{"compound": "reaction cyclo[C(CHCH3)CHCHCHCH]* → cyclo[C(CHCH2)CHCHCHCH]* + H* on Al-terminated Ni2Al3(10-11)", "method": "rev-vdW-DF2", "remark": "not checked against measurements", "reaction energy with each species adsorbed separately [eV]": -0.14}